First-principles data

| Crystal | System | Method | Remark | Bader charge of the kicked Si (before the kick) [e] | Mean Bader charge of the Si bonded to it (before the kick) [e] |
|---|---|---|---|---|---|
| HF/Si(100) at a coverage of 6.8 HF per nm² (starting from the clean p(2×2) buckled-dimer surface) | recoil ejection of SiF3 from the surface, center-of-mass impulse on SiF3 along the outward normal, with its Si atom 1.17 Å below the highest atom and 1 Si-Si bond to the substrate, cell area 1.18 nm², T = 0 K | r2SCAN | Bader's method divides the host's own bonds unreliably | 2.13 | 0.15 |